DFT results

According to DFT (PBEsol), a (101)-oriented surface of tetragonal Sr2SbBr [I41/amd, #141] (17.5 Å film) has an electron affinity of 1.95 eV.
At the HSE06 hybrid DFT level, a (0001)-oriented surface of trigonal Fr2ThI6 [P-3m1, #164] (13.7 Å film) shows an electron affinity of 2.34 eV.
According to DFT (PBEsol), a (001)-cut slab of CsAgCl2 (about 11 Å thick, with Au for the outermost Ag) has an electron affinity of 3.70 eV.
At the r2SCAN meta-GGA level, a (010)-cut slab of Cd2HgTe3 (about 14 Å thick ({110} on the underlying cubic axes), with S for the outermost Te) shows an electron affinity of 4.53 eV.
According to WC, a (100)-oriented surface of orthorhombic GaAlAsSb [Pmm2, #25] (10.5 Å film) has an electron affinity of 4.11 eV.
According to DFT (PBEsol), the (101) surface of Rb2OsO4 [I-42m] (15.2 Å film) has an electron affinity of 2.86 eV.
At the DFT (PBEsol) level, a (11-20)-oriented surface of rhombohedral Pb2CdSnTe4 [R3m, #160] (11.2 Å film) shows an electron affinity of 4.11 eV.
At the DFT (PBEsol) level, a (010)-oriented surface of monoclinic MgBe2Se3 [Cc, #9] (11.5 Å film) shows an electron affinity of 3.14 eV.
According to rev-vdW-DF2, a sheet of Zr3TiSe8 [R-3m] (2 layers) has an electron affinity of 5.56 eV.
At the r2SCAN meta-GGA level, a (0001)-oriented surface of trigonal Pt2AgTe3 [P-3m1, #164] (5.2 Å film) shows an electron affinity of 4.23 eV.
According to DFT (PBEsol), a (010)-oriented surface of monoclinic MgMnBi2S4Br2 [C2/m, #12] (7.8 Å film) (remark: not the ground state) has an electron affinity of 4.19 eV.
At the DFT (PBEsol) level, a two-dimensional crystal of monoclinic HfSnS4 [P21/m, #11] (2 layers) shows an electron affinity of 5.26 eV.
According to DFT (PBEsol), a (001)-oriented surface of monoclinic In2S2Se [C2/c, #15] (8.9 Å film) has an electron affinity of 4.77 eV.
At the r2SCAN+D3(BJ)-ATM level, a (100)-oriented surface of monoclinic ZrSnS4 [P21, #4] (18.7 Å film) shows an electron affinity of 5.84 eV.
According to HSE06@PBE, a sheet of Janus SnSSe [P3m1] (3 layers) (remark: doubtful) has an electron affinity of 5.58 eV.
At the DFT-LDA level, a (10-11)-oriented surface of trigonal BaZn2Sb2 [P-3m1, #164] (10.5 Å film) shows an electron affinity of 3.69 eV.
According to SCAN, a (110)-oriented surface of orthorhombic BaAg2SiSe2Te2 [Fmm2, #42] (14.5 Å film) has an electron affinity of 3.81 eV.
At the DFT-LDA level, a (010)-oriented surface of monoclinic KCl2 [C2/m, #12] (4.3 Å film) shows an electron affinity of 3.63 eV.
At the WC level, the (100) surface of beta-TaNO [P21/c] (4.9 Å film) shows an electron affinity of 5.32 eV.
At the DFT-LDA level, a two-dimensional crystal of monoclinic ZrPtSSe3 [Cm, #8] (2 layers) (remark: doubtful) shows an electron affinity of 5.03 eV.
At the DFT (PBEsol) level, a (11-20)-oriented surface of rhombohedral MgCd2Hg2Te5 [R3m, #160] (9.2 Å film) shows an electron affinity of 4.05 eV.
According to DFT (PBEsol), a (11-20)-oriented surface of trigonal RbMgCrF6 [P312, #149] (5.2 Å film) has an electron affinity of 4.66 eV.
According to r2SCAN meta-GGA, a (110)-cut slab of PbO2 (about 9 Å thick, with S for the outermost O) has an electron affinity of 6.06 eV.
At the HSEsol level, a two-dimensional crystal of monoclinic Tl2ReBr6 [C2/m, #12] (2 layers) (remark: not the ground state) shows an electron affinity of 4.50 eV.
According to HISS+SOC, a (100)-cut slab of ordered Hg0.5Zn0.5S (about 10 Å thick (on the ordered crystal's own axes), with Te for the outermost S) has an electron affinity of 3.68 eV.
At the DFT-LDA level, a (111)-oriented surface of cubic Mg2Si (3.7 Å film) shows an electron affinity of 3.09 eV.
According to r2SCAN meta-GGA, a (100)-oriented surface of tetragonal ordered CsCl0.75Br0.25 [I4/mmm, #139] (10.5 Å film) has an electron affinity of 0.80 eV.
According to r2SCAN meta-GGA, the (11-20) surface of SrHgSn [P63mc] (4.9 Å film) has an electron affinity of 3.02 eV.
At the HSEsol level, a (110)-oriented surface of cubic Ba2TbSbO6 [Fm-3m, #225] (8.9 Å film) shows an electron affinity of 2.91 eV.
According to TASK, hafnium on the zirconium site in a sheet of ZrSe2I2 (25% Hf) has an electron affinity of 4.03 eV.
According to HLE17, the (10-10) surface of Ba2SrS3 [P-3m1] (3.8 Å film) has an electron affinity of 2.20 eV.
According to r2SCAN meta-GGA, the (11-20) surface of RbCdIrCl6 [P312] (13.0 Å film) has an electron affinity of 5.16 eV.